Computed values

crystal & case & method & remark & result \\
\hline
the reaction HCl* → Cl* + H* on Mo(110) precovered with 8.9 Cl per nm² & 1.12 nm² cell & r2SCAN+rVV10//rev-vdW-DF2 & the same calculation in rev-vdW-DF2 missed its lab check on clean surfaces' barriers; the barrier may be too high, as the path starts above the reactants' lowest state; the layer rearranges into a higher form than its reference, and a lower one may exist & transition-state energy relative to the adsorbed reactant 0.67 eV; energy of the activated complex relative to the reactant in the gas phase 0.45 eV \\
missing oxygen atom in amorphous In-Zn oxide with an In-to-Zn atomic ratio of 1:5 & mean over sites & DD-PBE0 & a learned potential made the glass; may be too deep; leaves out levels buried in the valence band, so may be too shallow; some of its traps are shallow in r2SCAN, and may ionise in a larger cell & position of the filled Kohn-Sham defect state relative to the CBM, q = 0 -1.58 eV \\